DFT results

| Crystal | Symmetry | Method | Result |
|---|---|---|---|
| MgIr2B2 (magnesium iridium boride) | I4/mmm | r²SCAN | orbital-resolved DOS at EF for Ir 5d (eV⁻¹ per Ir atom) 0.24; orbital-resolved DOS at EF for B 2p (eV⁻¹ per B atom) 0.059 |
| Fe2C (iron carbide) | P-31m | r²SCAN | orbital-resolved DOS at EF for Fe 3d (eV⁻¹ per Fe atom) 0.76; orbital-resolved DOS at EF for C 2p (eV⁻¹ per C atom) 0.11 |
| BaLaTi2O6 (barium lanthanum titanium oxide) | P4/mmm | r2SCAN+U | orbital-resolved DOS at EF for Ba 5d (eV⁻¹ per Ba atom) 0.032; orbital-resolved DOS at EF for La 5d (eV⁻¹ per La atom) 0.044; orbital-resolved DOS at EF for La 4f (eV⁻¹ per La atom) 0.059; orbital-resolved DOS at EF for Ti 3d (eV⁻¹ per Ti atom) 0.78; orbital-resolved DOS at EF for O 2p (eV⁻¹ per O atom) 0.029 |
| Ta2V3Co | R-3m | r²SCAN | orbital-resolved DOS at EF for Ta 5d (eV⁻¹ per Ta atom) 0.62; orbital-resolved DOS at EF for V 3d (eV⁻¹ per V atom) 0.78; orbital-resolved DOS at EF for Co 3d (eV⁻¹ per Co atom) 0.62 |
| Ca2NiRuO6 (calcium nickel ruthenium oxide) | C2/m | r2SCAN+U | orbital-resolved DOS at EF for Ca 3d (eV⁻¹ per Ca atom) 0.061; orbital-resolved DOS at EF for Ni 3d (eV⁻¹ per Ni atom) 0.16; orbital-resolved DOS at EF for Ru 4d (eV⁻¹ per Ru atom) 1.65; orbital-resolved DOS at EF for O 2p (eV⁻¹ per O atom) 0.44 |
| ScAu4Al3 intermetallic | R-3m | r²SCAN | orbital-resolved DOS at EF for Sc 3d (eV⁻¹ per Sc atom) 0.96; orbital-resolved DOS at EF for Au 5d (eV⁻¹ per Au atom) 0.089; orbital-resolved DOS at EF for Al 3p (eV⁻¹ per Al atom) 0.35 |
| TiCoGe (titanium cobalt germanide) | P-62m | r²SCAN | orbital-resolved DOS at EF for Ti 3d (eV⁻¹ per Ti atom) 0.38; orbital-resolved DOS at EF for Co 3d (eV⁻¹ per Co atom) 0.35; orbital-resolved DOS at EF for Ge 4s (eV⁻¹ per Ge atom) 0.008; orbital-resolved DOS at EF for Ge 4p (eV⁻¹ per Ge atom) 0.099 |
| CuIn3Sn intermetallic | C2/m | r²SCAN | orbital-resolved DOS at EF for Cu 3d (eV⁻¹ per Cu atom) 0.081; orbital-resolved DOS at EF for In 5s (eV⁻¹ per In atom) 0.096; orbital-resolved DOS at EF for In 5p (eV⁻¹ per In atom) 0.29; orbital-resolved DOS at EF for Sn 5s (eV⁻¹ per Sn atom) 0.087; orbital-resolved DOS at EF for Sn 5p (eV⁻¹ per Sn atom) 0.39 |
| Ti4N3 | I4/mmm | r²SCAN | orbital-resolved DOS at EF for Ti 3d (eV⁻¹ per Ti atom) 0.82; orbital-resolved DOS at EF for N 2p (eV⁻¹ per N atom) 0.088 |
| TiVGeC | P-6m2 | r²SCAN | orbital-resolved DOS at EF for Ti 3d (eV⁻¹ per Ti atom) 0.69; orbital-resolved DOS at EF for V 3d (eV⁻¹ per V atom) 0.91; orbital-resolved DOS at EF for Ge 4s (eV⁻¹ per Ge atom) 0.020; orbital-resolved DOS at EF for Ge 4p (eV⁻¹ per Ge atom) 0.22; orbital-resolved DOS at EF for C 2p (eV⁻¹ per C atom) 0.065 |
| Sc3Fe2Si4 (scandium iron silicide) | C2/m | r²SCAN | orbital-resolved DOS at EF for Sc 3d (eV⁻¹ per Sc atom) 0.48; orbital-resolved DOS at EF for Fe 3d (eV⁻¹ per Fe atom) 0.71; orbital-resolved DOS at EF for Si 3p (eV⁻¹ per Si atom) 0.13 |
| V4Mo2C3As3 | C2/c | r²SCAN | orbital-resolved DOS at EF for V 3d (eV⁻¹ per V atom) 1.04; orbital-resolved DOS at EF for Mo 4d (eV⁻¹ per Mo atom) 0.70; orbital-resolved DOS at EF for C 2p (eV⁻¹ per C atom) 0.069; orbital-resolved DOS at EF for As 4s (eV⁻¹ per As atom) 0.016; orbital-resolved DOS at EF for As 4p (eV⁻¹ per As atom) 0.17 |
| ErCu4Au intermetallic | F-43m | r²SCAN | orbital-resolved DOS at EF for Er 5d (eV⁻¹ per Er atom) 0.97; orbital-resolved DOS at EF for Cu 3d (eV⁻¹ per Cu atom) 0.18; orbital-resolved DOS at EF for Au 5d (eV⁻¹ per Au atom) 0.039 |
| Ti3GaC (titanium gallium carbide) | Cmcm | r²SCAN | orbital-resolved DOS at EF for Ti 3d (eV⁻¹ per Ti atom) 0.93; orbital-resolved DOS at EF for Ga 4s (eV⁻¹ per Ga atom) 0.012; orbital-resolved DOS at EF for Ga 4p (eV⁻¹ per Ga atom) 0.15; orbital-resolved DOS at EF for C 2p (eV⁻¹ per C atom) 0.047 |
| Nb3V3Ir2 intermetallic | R32 | r²SCAN | orbital-resolved DOS at EF for Nb 4d (eV⁻¹ per Nb atom) 0.39; orbital-resolved DOS at EF for V 3d (eV⁻¹ per V atom) 0.73; orbital-resolved DOS at EF for Ir 5d (eV⁻¹ per Ir atom) 0.25 |
| BaPdZnIn intermetallic | R3m | r²SCAN | orbital-resolved DOS at EF for Ba 5d (eV⁻¹ per Ba atom) 0.35; orbital-resolved DOS at EF for Pd 4d (eV⁻¹ per Pd atom) 0.14; orbital-resolved DOS at EF for Zn 3d (eV⁻¹ per Zn atom) 0.008; orbital-resolved DOS at EF for In 5s (eV⁻¹ per In atom) 0.036; orbital-resolved DOS at EF for In 5p (eV⁻¹ per In atom) 0.68 |
| K2Sc2Sb2S | I4/mmm | r2SCAN+rVV10 | orbital-resolved DOS at EF for Sc 3d (eV⁻¹ per Sc atom) 0.14; orbital-resolved DOS at EF for Sb 5s (eV⁻¹ per Sb atom) 0.006; orbital-resolved DOS at EF for Sb 5p (eV⁻¹ per Sb atom) 0.41; orbital-resolved DOS at EF for S 3p (eV⁻¹ per S atom) 0.056 |
| LaFeGe3 (lanthanum iron germanide) | I4mm | r²SCAN | orbital-resolved DOS at EF for La 5d (eV⁻¹ per La atom) 0.22; orbital-resolved DOS at EF for La 4f (eV⁻¹ per La atom) 0.074; orbital-resolved DOS at EF for Fe 3d (eV⁻¹ per Fe atom) 0.56; orbital-resolved DOS at EF for Ge 4s (eV⁻¹ per Ge atom) 0.037; orbital-resolved DOS at EF for Ge 4p (eV⁻¹ per Ge atom) 0.19 |
| Rh2PdGe2 (rhodium palladium germanide) | P4/mbm | r²SCAN | orbital-resolved DOS at EF for Rh 4d (eV⁻¹ per Rh atom) 0.47; orbital-resolved DOS at EF for Pd 4d (eV⁻¹ per Pd atom) 0.28; orbital-resolved DOS at EF for Ge 4s (eV⁻¹ per Ge atom) 0.037; orbital-resolved DOS at EF for Ge 4p (eV⁻¹ per Ge atom) 0.25 |
| Sc4SbAsTe2 | P2/m | r²SCAN | orbital-resolved DOS at EF for Te 5p (eV⁻¹ per Te atom) 0.079 |
| Mg3Pd7Si4 (magnesium palladium silicide) | C2/m | r²SCAN | orbital-resolved DOS at EF for Pd 4d (eV⁻¹ per Pd atom) 0.18; orbital-resolved DOS at EF for Si 3p (eV⁻¹ per Si atom) 0.48 |
| ThNi4Cd | F-43m | r²SCAN | orbital-resolved DOS at EF for Th 6d (eV⁻¹ per Th atom) 0.11; orbital-resolved DOS at EF for Th 5f (eV⁻¹ per Th atom) 0.077; orbital-resolved DOS at EF for Ni 3d (eV⁻¹ per Ni atom) 0.47; orbital-resolved DOS at EF for Cd 4d (eV⁻¹ per Cd atom) 0.004 |
| Ca2Ir3Sn5 | Cmc21 | r²SCAN | orbital-resolved DOS at EF for Ca 3d (eV⁻¹ per Ca atom) 0.37; orbital-resolved DOS at EF for Ir 5d (eV⁻¹ per Ir atom) 0.54; orbital-resolved DOS at EF for Sn 5s (eV⁻¹ per Sn atom) 0.066; orbital-resolved DOS at EF for Sn 5p (eV⁻¹ per Sn atom) 0.41 |
| MgMnRh2 intermetallic | P4/mmm | r²SCAN | orbital-resolved DOS at EF for Mn 3d (eV⁻¹ per Mn atom) 0.43; orbital-resolved DOS at EF for Rh 4d (eV⁻¹ per Rh atom) 0.74 |